First-principles data

1. Sr₂Ag₂Ga (C2/c), (100) surface, 10.0 Å film: r²SCAN calculated energy gap 0.00 eV
2. Cs₂AgGaCl₆ (Fm-3m): HSE calculated energy gap 2.53 eV